DFT results

When CaGeSe2 (No. 6) is calculated with r2SCAN+rVV10, the formation energy is -1.25 eV/atom.